Computed values

With r²SCAN, we obtain for Sr2Nb2O7 in Cmc21 a formation enthalpy of -3.20 eV per atom. Calculations on the hexagonal CrSi2 (11-21) surface (spin-restricted) with r²SCAN yield a specific surface energy of 2.16 J m⁻². With r²SCAN, we obtain for CdMn7O12 in Im-3 a density ρ of 5.75 g/cm3, a ΔE vs. competing phases of 22 meV/atom, a cohesive energy of 4.87 eV per atom and an electronic density of states at the Fermi level N(E_F) of 0.13 per eV per atom. With r²SCAN, we obtain for the BaYSi4N7 (0001) surface in P63mc (remark: may be polar) a specific surface energy of 1.72 J m⁻².